Sc3S4 (space group C2/m) | r²SCAN | elastic stiffness constant C46: 5.2 GPa
ThSi2-type BaGe2 | r²SCAN | elastic stiffness constant C11: 69.9 GPa | elastic stiffness constant C12: 31.3 GPa | elastic stiffness constant C13: 23.2 GPa | elastic stiffness constant C33: 101 GPa | elastic stiffness constant C44: 15.5 GPa | elastic stiffness constant C66: 33.1 GPa
Ti2MnIn (space group P4/mmm) | r²SCAN | elastic stiffness constant C11: 146 GPa | elastic stiffness constant C12: 46.8 GPa | elastic stiffness constant C13: 71.8 GPa | elastic stiffness constant C33: 138 GPa | elastic stiffness constant C44: 61.0 GPa | elastic stiffness constant C66: 67.2 GPa
Mg4RuIrSi2 (space group P-6m2) | r²SCAN | elastic stiffness constant C11: 236 GPa | elastic stiffness constant C12: 109 GPa | elastic stiffness constant C13: 58.9 GPa | elastic stiffness constant C33: 114 GPa | elastic stiffness constant C44: 70.9 GPa
Au6YCa2 (space group C2/m, No. 12) | r²SCAN (remark: elastically unstable) | elastic stiffness constant C11: 132 GPa | elastic stiffness constant C12: 37.0 GPa | elastic stiffness constant C13: 80.7 GPa | elastic stiffness constant C22: 75.3 GPa | elastic stiffness constant C23: 52.1 GPa | elastic stiffness constant C33: 127 GPa
Bi2VSc6 (space group P-62m, No. 189) | r²SCAN | elastic stiffness constant C11: 124 GPa | elastic stiffness constant C12: 37.6 GPa | elastic stiffness constant C13: 43.8 GPa | elastic stiffness constant C33: 97.5 GPa | elastic stiffness constant C44: 51.0 GPa
Ga2CuSc (space group Cmcm, No. 63) | r²SCAN | elastic stiffness constant C11: 198 GPa | elastic stiffness constant C12: 48.8 GPa | elastic stiffness constant C13: 92.0 GPa | elastic stiffness constant C22: 191 GPa | elastic stiffness constant C23: 51.3 GPa | elastic stiffness constant C33: 174 GPa
C28H24CoN4O10 (space group P-1, No. 2) | r2SCAN+rVV10 | elastic stiffness constant C44: 14.9 GPa | elastic stiffness constant C55: 16.8 GPa | elastic stiffness constant C66: 6.2 GPa | elastic stiffness constant C14: -2.1 GPa | elastic stiffness constant C15: -7.4 GPa | elastic stiffness constant C16: 1.0 GPa
C24H22Br6N4O2Pt (space group P-1, No. 2) | r2SCAN+rVV10 | elastic stiffness constant C24: 1.0 GPa | elastic stiffness constant C25: 0.8 GPa | elastic stiffness constant C26: -4.9 GPa | elastic stiffness constant C34: 1.3 GPa | elastic stiffness constant C35: 4.4 GPa | elastic stiffness constant C36: -1.4 GPa
C14H10N4O6Zn (space group P-1, No. 2) | r2SCAN+rVV10 | elastic stiffness constant C11: 37.3 GPa | elastic stiffness constant C12: 11.6 GPa | elastic stiffness constant C13: 18.0 GPa | elastic stiffness constant C22: 21.0 GPa | elastic stiffness constant C23: 8.0 GPa | elastic stiffness constant C33: 30.3 GPa
Nb3HfC2As2 (space group P3m1, No. 156) | r²SCAN | elastic stiffness constant C11: 346 GPa | elastic stiffness constant C12: 112 GPa | elastic stiffness constant C13: 147 GPa | elastic stiffness constant C33: 369 GPa | elastic stiffness constant C44: 174 GPa | elastic stiffness constant C14: -2.8 GPa
LaAgPb (space group P63mc) | r²SCAN | elastic stiffness constant C11: 117 GPa | elastic stiffness constant C12: 55.7 GPa | elastic stiffness constant C13: 37.4 GPa | elastic stiffness constant C33: 83.3 GPa | elastic stiffness constant C44: 41.3 GPa
AlFeMn2 (space group Imm2, No. 44) | r²SCAN | elastic stiffness constant C44: 84.7 GPa | elastic stiffness constant C55: 126 GPa | elastic stiffness constant C66: 131 GPa
Nd2AuP2O (space group C2/m) | r²SCAN | elastic stiffness constant C11: 129 GPa | elastic stiffness constant C12: 62.1 GPa | elastic stiffness constant C13: 47.1 GPa | elastic stiffness constant C22: 211 GPa | elastic stiffness constant C23: 76.0 GPa | elastic stiffness constant C33: 200 GPa
Ga12BaO19 (space group P63mc, No. 186) | r²SCAN | elastic stiffness constant C11: 356 GPa | elastic stiffness constant C12: 167 GPa | elastic stiffness constant C13: 101 GPa | elastic stiffness constant C33: 265 GPa | elastic stiffness constant C44: 72.8 GPa
La3BO3N2 (space group Pnma, No. 62) | r²SCAN | elastic stiffness constant C11: 198 GPa | elastic stiffness constant C12: 93.3 GPa | elastic stiffness constant C13: 108 GPa | elastic stiffness constant C22: 222 GPa | elastic stiffness constant C23: 80.9 GPa | elastic stiffness constant C33: 213 GPa